Calculated properties

We ran PBEsol on tetragonal Cs2MgSiS4 (I-42m) and found that its elastic stiffness c13 is 6.69 GPa, its elastic stiffness c33 is 109.2 GPa, its elastic stiffness c44 is 6.94 GPa, its νH is 0.305, its longitudinal sound speed in the polycrystalline material is 3.510 km/s and its vt (polycrystal) is 1.860 km/s. We ran WC on orthorhombic Y2AgHgGa4Al2 (C222) (remark: doubtful: it includes the strain energy of another functional's geometry) and found that its formation enthalpy is -0.4 eV/atom.